First-principles data

Q: What does r2SCAN+rVV10 give for Fe4Pt3Pd [Pmmm]?
A: The net magnetic moment is 1.77 μB/atom.

Q: What does SOGGA11 give for BaAgSi6 [P4/mmm]?
A: The formation energy is 0.06 eV/atom.